Simulation summary

Task: estimate the r2SCAN result for MgTe [F-43m] (+1.6% uniaxial strain along [001]).
Answer: D_calc 3.730 g/cm3, mean NN distance 2.801 angstrom, min. Te–1NN distance 2.801 angstrom, longest center-to-vertex distance in the Te coordination polyhedron 2.801 angstrom and average transverse strain -0.653 %
Experiment gives unstrained MgTe (wurtzite, P63mc) a density of 3.85 g/cm³.